First-principles data

r2SCAN gives rhombohedral perovskite LaAlO3 (under +1.5% shear between [1-100] and [11-20]) a mean distance to the nearest neighbour of 2.022 Å, a shortest distance from O to its first shell of neighbours of 1.897 Å and a longest distance from O to its first shell of neighbours of 1.909 Å.
r2SCAN predicts that Ag6In in C2/m (constrained to the Ag6Al lattice) has a mean distance to the nearest neighbour of 2.829 Å and a mean distance from the In site to its 12 nearest neighbours of 2.893 Å.